Computed values

## MgZnO$_2$ in space group Pmc2₁ doped to 2.6×10²¹ cm⁻³ with Mo on the Mg sublattice (12.5% of sites), ordered alloy, periodic array of neutral dopants, at the undoped r2SCAN lattice, site symmetry 1, no spin-orbit coupling
HSE06 on r²SCAN geometries results
remark: not checked against measurements; the host is distorted throughout the cell; another form is close in energy, and other methods may prefer it
Mo d-band center (majority spin, in the conduction band) relative to the valence band maximum: 5.67 eV
bottom of the majority-spin molybdenum d band within the conduction band above the valence-band edge: 5.02 eV
top of the Mo d level in the majority-spin channel of the conduction band above the valence band maximum: 7.13 eV
filling of the majority-spin Mo d level in the conduction band: 0.0 %
Mo-projected weight of the spin-majority Mo d states in the conduction band: 55 %